DFT results

formula, symmetry, system, method, result
Y2NaS3, No. 71, (103) slab, r2SCAN, electron work function 2.35 eV
ordered Hf0.25Zr0.75C, No. 221, -, "r2SCAN, for its lowest face", γ_s 1.75 J/m²; work function Φ 4.04 eV
ordered Cd0.5Zn0.5Se0.5S0.5, No. 156, -, r2SCAN, compression modulus 62 GPa
Ni2GeTe, No. 156, -, r2SCAN, E_f -0.23 eV atom⁻¹
ScTaAl2, I4/mmm, (100) surface, r2SCAN, electron work function 3.80 eV
ScSbS3, No. 62, -, r2SCAN, D_calc 3.69 g/cm3; cohesive energy 4.34 eV atom⁻¹
Ni4SrCs2Ge4, No. 139, -, r2SCAN+rVV10, D_calc 5.00 g/cm3; energy above the lowest-energy combination of other phases 85 meV/atom; cohesive energy 3.90 eV atom⁻¹; DOS at E_F 0.64 per eV per atom
Ta5Si8, No. 140, -, r2SCAN, V/N 14.9 Å³/atom